Computed values

TaPd6Al (No. 123) was studied in DFT-LDA, where its atomic volume equals 14.3 Å³/atom.